Simulation summary

Formula  Space group  System  Theory  Remark  Result
strontium hafnium titanium oxide Sr<sub>2</sub>HfTiO<sub>6</sub>  No. 38  +3% biaxial strain in the (001) plane  DFT (r2SCAN)  -  V/N 13.6 Å^3/atom
Li<sub>6</sub>CoPb<sub>2</sub> intermetallic  No. 189  -  DFT (LDA)  -  density of states within about 0.2 eV of the Fermi energy 0.674 states/eV per atom; DOS spin polarization near E<sub>F</sub> -57.74 %; maximum local spin moment 1.265 μB
Ga4TeSeS2  P3m1, No. 156  -  HSEsol  -  calculated minimum direct band gap 0.991 eV
copper gallium oxide CuGaO<sub>2</sub>  No. 156  at 6 GPa  revPBE  doubtful: the average over energy may be far from the value at the Fermi level itself, and can even change the other way  density of states within about 0.2 eV of the Fermi energy 0.408 states/eV per atom
cobalt platinum nickel silicide CoPtNi<sub>2</sub>Si<sub>4</sub>  No. 6  +1.2% biaxial strain in the (001) plane  DFT (PBEsol)  -  V/N 12.7 Å^3/atom
NaZn<sub>2</sub>In<sub>2</sub> intermetallic  No. 139  -  DFT (LDA)  -  density 6.115 g/cc; average nearest-neighbour interatomic distance 2.795 angstrom; a-axis length 4.030 angstrom; lattice parameter c 12.82 angstrom; In-site bond length averaged over the 5 nearest neighbours 2.723 angstrom
MgGeN<sub>2</sub>  No. 160  +0.75% biaxial strain in the (0001) plane  MACE-MPA-0 (machine-learned potential)  without LO-TO splitting  highest phonon wavenumber at q = 0 (without LO–TO splitting) 776 cm-1
Ti2N2Se  Cmc21  -  DFT (PBE)  -  calculated minimum direct band gap 0.981 eV